First-principles data

Compound; Case; Method; Remark; Vertical level for charge 0 → -1 above the VBM of orthorhombic HfO2 [eV]; Reorganisation energy released in charge state -1 after vertical charge transition from 0 [eV]; Vertical level for charge -1 → 0 above the VBM of orthorhombic HfO2 [eV]; Reorganisation energy released in charge state 0 after vertical charge transition from -1 [eV]; Total mass-weighted displacement, 0/-1 [amu^½ Å]
interstitial H near the interface of orthorhombic HfO2(100) on amorphous SiO2; 6.1 Å into the orthorhombic HfO2 from interface 2, bonded to 1 O at charge +1, bonded to 2 Hf at charge -1; HSE; "one site in one model; a metastable level; the H stays a proton, with its electrons on the stack's own atoms; this method missed its lab check; includes rebonding"; 6.00; 3.61; 0.55; 1.84; 8.3